Calculated properties

* 1T-VTe2 [P-3m1], +2% uniaxial strain along [0001]: PBE+D3(BJ) a-axis length 3.555 angstrom, lattice parameter c 6.457 angstrom, ρ 7.192 g cm⁻³, mean distance to the closest neighbouring atom 2.676 angstrom, shortest center-to-vertex distance in the Te coordination polyhedron 2.676 angstrom, largest Te–ligand distance in the first coordination shell 2.676 angstrom; vs measured: unstrained VTe2 (CdI2 type, P-3m1): a = 3.689, c = 6.405 Å
* Ni4MnCu3 [I4/mmm]: MACE-MPA-0 (machine-learned potential) c44 110.4 GPa, isotropic Poisson ratio (VRH) 0.297, aggregate compressional wave velocity VP 5.506 km s⁻¹, vt (polycrystal) 2.957 km s⁻¹, Debye temperature (elastic) 433.0 K
* antiperovskite Fe3GaC: PET-OMat-S (machine-learned potential) (remark: without LO-TO splitting) highest phonon wavenumber at q = 0 (without LO–TO splitting) 666 cm^-1
* antiperovskite Co3ZnN: DFT-PBE atomic volume 10.5 Å³ per atom